## bare α-quartz SiO2(0001), closed by siloxane bridges, band of the N-C stretch of CH2 bonded to C and N (mixed with the N-C stretch of CH3 bonded to N; skeletal bend at Hf bonded to three N and O; 3 modes per cell) at the reacting site after the step Hf(NEtMe)4 → Hf(NEtMe)3* + NEtMe*, cell area 1.4 nm²
r2SCAN+rVV10 results
remark: the product may have lower forms
mean length of the bonds involved in the stretch: 1.455 Å
longitudinal Cartesian force constant between the bonded atoms: 19.0 eV/Å²
participation of the named motion in the band: 27 %

## Si(001)-2×1 surface without adsorbates, band of the symmetric C-H stretch of CH3 bonded to Si (one mode per cell) at the reacting site after the step SiH3CH3(g) → SiH2CH3* + H* (at neighbouring atoms of two dimers in one row (bare Si and bare Ge)), cell area 2.4 nm²
r2SCAN+rVV10 results
remark: the product may have lower forms
mean length of the bonds involved in the stretch: 1.094 Å
longitudinal Cartesian force constant between the bonded atoms: 30.1 eV/Å²